Calculated properties

Sn4Ga2Pd2SrBa (Amm2, #38) / r2SCAN+rVV10 / volume 24.4 Å³ per atom
Sn2AuAg3 (P-3m1, #164) / DFT-HSE06 (remark: without LO-TO splitting) / top optical phonon 131 cm⁻¹
MgSc2Se4 spinel / DFT-r2SCAN / volume 24.9 Å³ per atom
TiTa3Zr4Ge4 (I-42m, #121) / MS-B86bl / density of states within about 0.4 eV of the Fermi level 0.518 states/eV per atom
ScY2MgN (P4/mmm, #123) / DFT-HSE06 / calculated band gap 0.00 eV
Nb3TiC2Sn2 (P3m1) / DFT-PBEsol / lowest optical phonon at the zone centre (negative if imaginary) 74.40 cm⁻¹ / resistivity from phonons at 300 K (in the basal plane) 16.04 μΩ cm / resistivity from phonons at 300 K (along c) 72.68 μΩ cm / electron-phonon coupling constant λ 0.596 / electrons' mean free path at 300 K 6.570 nm
BeMgSe2 (I-42d, #122) / rSCAN (remark: doubtful: it includes the strain energy of another functional's geometry) / energy of formation -1.17 eV per atom
Bi2RbNaO4 (C2, #5) / r2SCAN+D3(BJ)-ATM / mean electron mass 0.59 electron masses
LiNbO3-type ZnGeO3 / WC / energy of formation -1.59 eV per atom
In5As4P (Imm2, #44) / r2SCAN+D3(BJ) / mean electron mass 0.02 electron masses
AlGa5P4As2 (P3m1, #156), +2% [11-20] uniaxial strain / PET-OMat-S (machine-learned potential) / volume 22.4 Å³ per atom
BaCs2H4 (I4/mmm, #139) / DFT-r2SCAN / hole mass (harmonic mean over directions) 1.272 m_e
Au5Y (F-43m, #216) / DFT-PBEsol / energy of formation -0.46 eV per atom
Al2In2NP3 (Amm2, #38), (001)-plane biaxial strain: -4.5%, cell clamped out of plane / DFT-PBEsol / energy relative to the unstrained cell 53.88 meV/atom / mean in-plane stress, positive in tension -10.65 GPa
BaMgAl3 (I-4m2), on the lattice of BaMgGa3 / DFT-r2SCAN / resistivity from phonons at 300 K (in the basal plane) 16.78 μΩ cm / resistivity from phonons at 300 K (along c) 33.99 μΩ cm / electron-phonon coupling constant λ 0.291 / electrons' mean free path at 300 K 11.39 nm
Sn2La (P-3m1, #164) / LDA (VWN) / density of states within about 0.2 eV of the Fermi level 0.706 states/eV per atom / mean Fermi velocity 5.203 10⁵ m/s
Ag2TlBiCl6 (R3) / MACE-MPA-0 (machine-learned potential) / volume 29.8 Å³ per atom
Al4PtRu3 (Pmmm, #47), keeping the Ru3NiAl4 lattice / DFT-r2SCAN / electron-phonon coupling constant λ 0.248 / electrons' mean free path at 300 K 15.09 nm
ZnRuGa (Pmmm) / SevenNet-l3i5 (machine-learned potential) (remark: without LO-TO splitting) / top optical phonon 283 cm⁻¹
Zn2Cd2SeS3 (P1) / BLYP / energy of formation -0.67 eV per atom
B19 PdTi (Pmma, #51) / PET-MAD-S 1.6 (machine-learned potential) (remark: without LO-TO splitting) / top optical phonon 245 cm⁻¹
Al3P2As (P3m1, #156), +0.75% [1-100] uniaxial strain / WC / energy relative to the unstrained cell 0.430 meV/atom / uniaxial stress, positive in tension 0.876 GPa
BFCl2 (Cmcm), at 3 GPa / optB88-vdW / volume 17.4 Å³ per atom
BiScAs2Se4Te2 (Cm, #8) / MS0 / hole mass (harmonic mean over directions) 0.574 m_e
PbAlMn2 (I4mm, #107), keeping the Mn2AlGe lattice / DFT-PBEsol / calculated band gap 0.00 eV
AlIn3Sb3As (Cm, #8), -0.5% [100] uniaxial strain / DFT-r2SCAN / lattice constant a 8.916 Å / lattice constant b 8.981 Å / lattice constant c 7.737 Å / density 5.306 g/cm³ / mean distance to the nearest neighbour 2.627 Å / shortest distance from As to its first shell of neighbours 2.483 Å
half-Heusler PtScSb, (110)-plane biaxial strain: -3%, cell clamped out of plane / PET-MAD-S 1.6 (machine-learned potential) / energy relative to the unstrained cell 35.04 meV/atom / mean in-plane stress, positive in tension -9.387 GPa
Zr3TiP2Se4 (Pm) / DFT (LDA) (remark: doubtful: it includes the strain energy of another functional's geometry) / energy of mixing from Ti2PSe2 and Zr2PSe2 in the R-3m structure 16.99 meV/atom
SnAuSb (P213, #198) / DFT-HSE06 (remark: without LO-TO splitting) / top optical phonon 163 cm⁻¹
In3GaAsSb3 (R3m) / DFT-r2SCAN / volume 31.9 Å³ per atom
A15 GaV3 (Pm-3n, #223) / optPBE-vdW / volume 13.7 Å³ per atom
Fe2CdSiP (I4mm, #107) / MACE-MPA-0 (machine-learned potential) (remark: without LO-TO splitting) / top optical phonon 362 cm⁻¹